Calculated properties

| formula | symmetry | case | functional | remark | work function φ [eV] |
|---|---|---|---|---|---|
| Au3In4Sn2 | I-4m2 | (100) surface, 4.6 Å film | HSE | - | 4.13 |
| Au6CuAl2 | Fmmm | (001) surface, 18.6 Å film | r2SCAN+SOC | - | 4.79 |
| F1 Se1 Te1 | P-1 | freestanding sheet, 1 ML | DFT-LDA | doubtful | 5.68 |
| CoAg2Cu | R3m | (11-20) surface, 4.1 Å film | HSE | - | 4.12 |
| Hf2 N1 Zn1 | R-3m | (11-20)-oriented surface, 6.4 Å slab | r2SCAN+SOC | - | 3.31 |
| BaYZn2Ge2 | P-3m1 | (11-20) surface, 4.2 Å film | GGA-PBEsol | - | 3.37 |
| SrRuGe3 | I4mm | (100) surface, 8.9 Å film | r2SCAN+SOC | - | 3.74 |
| Au4 Ge1 Zn1 | Fddd | (010)-oriented surface, 6.7 Å slab | vdW-DF2 | - | 5.17 |
| Al2 La3 Sn2 | Immm | (100)-oriented surface, 8.8 Å slab | GGA-PBEsol | - | 3.54 |
| Co5 Ni2 | - | thin (001)-oriented layer, roughly 11 Å in thickness, corresponding to a {210} face of the cubic parent | HSE | doubtful: the run may have ended in a false, metastable or unconverged electronic or spin state | 4.13 |
| VRh | P4/mmm | (101) surface, 6.5 Å film | HSE | - | 4.68 |
| Mg3ZrCu4 | R-3m | (10-10) surface, 6.4 Å film | r²SCAN | - | 3.59 |
| Ir1 O4 Ti1 | - | thin (110)-oriented layer, ~9 Å thick ({100} of the parent tetragonal lattice), outermost O replaced by S | GGA-PBEsol | - | 6.07 |
| Pt1 Te4 Y5 | I4/mmm | (110)-oriented surface, 8.9 Å slab | BEEF-vdW | - | 3.38 |
| Ni3Ge4 | C2/m | (001) surface, 4.7 Å film | HSE | - | 4.55 |
| Ba1 Cd1 | Pm-3m | (110)-oriented surface, 8.8 Å slab | HSE | - | 2.48 |
| Ag1 Al1 Co2 | P3m1 | (11-20)-oriented surface, 5.4 Å slab | r2SCAN+rVV10 | - | 4.25 |
| Au3 Cu2 | C2/m | (001)-oriented surface, 4.5 Å slab | r²SCAN | doubtful: the k-mesh, or the interpolation on it, may be too coarse | 4.66 |
| MnFe3 | P63/mmc | (0001) surface, 5.8 Å film | HSE | - | 4.59 |
| Ge1 Ir2 La1 P1 | P4/nmm | (100)-oriented surface, 8.3 Å slab | r²SCAN | - | 3.92 |
| Au2 Cu1 Ti1 | P4/mmm | (110)-oriented surface, 6.3 Å slab | GGA-PBEsol | - | 4.57 |
| As1 N1 V3 | Cmcm | (110)-oriented surface, 8.8 Å slab | r2SCAN+D3(BJ)-ATM | - | 3.93 |
| Ca1 Ga3 Zn1 | I-4m2 | (100)-oriented surface, 6.2 Å slab | r²SCAN | - | 4.02 |
| As4 Ga2 Mg1 Si1 | I-42m | (100)-oriented surface, 8.7 Å slab | HSE12 | - | 4.08 |